DD-r2SCANH with spin-orbit coupling gives CaNbO4 (P-1) an excess of the least direct gap over the band gap by DD-r2SCANH of 0.04 eV.
DFT (r2SCAN) predicts that the (131) surface of PrMgGa3 (Cmcm) has a work function of 3.88 eV.
r2SCAN, of the electrons alone, at long wavelengths gives zinc-blende magnesium selenide a birefringence of 0.000 and a refractive index of 2.059. When MgSe (phase not stated) is measured, the refractive index is 2.44 (at 589 nm).
DFT (PBEsol) gives YIr2P (I4_1/amd) a magnetic moment of 0.00 μB per atom.
DFT (r2SCAN) gives Os2Ge3 (Pbcn) a lattice thermal conductivity along a at 300 K by the Boltzmann equation in r2SCAN of 3.34 W/(m K), a lattice thermal conductivity along b at 300 K by the Boltzmann equation in r2SCAN of 3.61 W/(m K), a lattice thermal conductivity along c at 300 K by the Boltzmann equation in r2SCAN of 4.66 W/(m K), a free path beyond which half of the heat is carried at 300 K by the Boltzmann equation in r2SCAN of 54.8 nm, a mean lattice thermal conductivity with one isotope of each element at 300 K by the Boltzmann equation in r2SCAN of 3.93 W/(m K) and a share of the heat-carrying phonons' scattering that is by four-phonon collisions at 300 K by the Boltzmann equation in r2SCAN of 5.2 %.
DFT (r2SCAN) predicts that Ba5As2O2 (P4/mmm) has an electronic permittivity of 7.10, a lowest optical vibration at Γ of 29 cm⁻¹, a highest vibration at Γ, with the longitudinal shift of 359 cm⁻¹, a lowest polar vibration of 39 cm⁻¹ and a static birefringence of 0.99.
vdW-DF3-opt2 predicts that Ba4N2Cl5 (Immm) has a density of 3.98 g/cm³ and an energy above competing phases of 68 meV/atom.
DFT (r2SCAN) gives the (010) surface of V5C2 (C2/m) a work function of 3.56 eV.